Compound, Case, Theory, Remark, Result
interstitial hydrogen in low-density amorphous InGaZnO4 (5.53 g/cm³), 168-atom model no. 2, DD-PBE0 + transition-state theory with r2SCAN prefactors, "a learned potential made the glass; the activation energy is too high, to judge by measurements", "log10 of the diffusivity's Arrhenius prefactor in cm²/s (charge +1, 100 to 400 °C) -1.7"
an O vacancy in amorphous In-Ga oxide (In:Ga = 1:5), 180-atom sample no. 7, r2SCAN + transition-state theory, a learned potential made the glass; not checked against measurements, "log10 of the diffusivity's Arrhenius prefactor in cm²/s (charge +2, 100 to 400 °C) -3.1"
oxygen vacancy (V_O) in amorphous indium zinc oxide with In:Zn = 1:1, 162-atom model no. 4, HISS + transition-state theory with r2SCAN prefactors, a learned potential made the glass; not checked against measurements, "log10 of the diffusivity's Arrhenius prefactor in cm²/s (charge +2, 100 to 400 °C) -1.3"
interstitial H in amorphous In-Ga oxide (In:Ga = 1:1), 180-atom sample no. 1, HISS + transition-state theory with r2SCAN prefactors, "a learned potential made the glass; the activation energy is too high, to judge by measurements", "log10 of the diffusivity's Arrhenius prefactor in cm²/s (charge +1, 100 to 400 °C) 0.2"
"H_i defect in amorphous In-Ga-Zn oxide, cation ratio In:Ga:Zn = 5:1:6", 162-atom model no. 1, r2SCAN + transition-state theory, "a learned potential made the glass; the activation energy is too high, to judge by measurements", "log10 of the diffusivity's Arrhenius prefactor in cm²/s (charge +1, 100 to 400 °C) -1.1"
"H_i defect in amorphous In-Ga-Zn oxide, cation ratio In:Ga:Zn = 5:1:3", 168-atom model no. 2, DD-PBE0 + transition-state theory with r2SCAN prefactors, "a learned potential made the glass; the activation energy is too high, to judge by measurements", "log10 of the diffusivity's Arrhenius prefactor in cm²/s (charge +1, 100 to 400 °C) -0.6"
"H_i defect in amorphous In-Ga-Zn oxide, cation ratio In:Ga:Zn = 2:1:2", 161-atom model no. 2, HSE06 + transition-state theory with r2SCAN prefactors, "a learned potential made the glass; the activation energy is too high, to judge by measurements", "log10 of the diffusivity's Arrhenius prefactor in cm²/s (charge +1, 100 to 400 °C) -0.6"
oxygen vacancy (V_O) in amorphous gallium zinc oxide with Ga:Zn = 1:5, 150-atom model no. 5, HSE06 + transition-state theory with r2SCAN prefactors, a learned potential made the glass; not checked against measurements, "log10 of the diffusivity's Arrhenius prefactor in cm²/s (charge +2, 100 to 400 °C) -1.2"
oxygen vacancy (V_O) in amorphous indium zinc oxide with In:Zn = 5:1, 174-atom model no. 6, r2SCAN + transition-state theory, a learned potential made the glass; not checked against measurements, "log10 of the diffusivity's Arrhenius prefactor in cm²/s (charge +2, 100 to 400 °C) -0.9"